Simulation summary

Crystal & System & Theory & Remark & Result \\
\hline
amorphous Ga-Zn oxide (Ga:Zn = 1:1) & Ga atom (neighbours O at 1.83, 1.85, 1.85 and 1.86 Å; nearest metal Zn at 3.05 Å; 4.88 Å from the defect) at an O vacancy (charge +1; the missing O was bonded to 3 Ga; nearest metals Ga at 1.8 Å, Ga at 2.0 Å, Ga at 2.1 Å, Zn at 3.3 Å and Zn at 3.6 Å) & LAK on r2SCAN geometries & not checked against measurements; a learned potential made the glass; the isotropic part lacks core polarization; this form is never the stable one in HSE06 & isotropic ⁶⁹Ga hyperfine coupling 48.6 MHz; principal ⁶⁹Ga hyperfine value (smallest in size) 45.2 MHz; principal ⁶⁹Ga hyperfine value (middle in size) 45.8 MHz; principal ⁶⁹Ga hyperfine value (largest in size) 54.7 MHz \\
magnesium monoxide & native O interstitial, charge +1, spin 1/2, about C2h symmetry, nucleus: O with 1 O at 1.32 Å and 3 Mg at 1.95 to 2.12 Å, part of the defect and with the most spin, mean of 2 alike & DFT-HSE06 & the sign means little, as η is near 1 & quadrupole coupling eQVzz/h of ¹⁷O 14.6 MHz; field-gradient asymmetry η 0.99 \\
reaction TiCpCl* → TiCl* + (Cp)* on Si-terminated TiSi(210) (axes b < c < a) & - & RPBE//rev-vdW-DF2 & DFT didn't follow the whole path & activation barrier from the adsorbed reactant 1.77 eV \\
reaction Rh(CO)(PH$_{3}$)(g) + e⁻ → Rh(CO)⁻(g) + PH$_{3}$⁺(g) + e⁻ & - & r2SCAN-D4//ωB97X-D3(BJ) & not checked against measurements & thermochemical threshold energy at 0 K 9.77 eV \\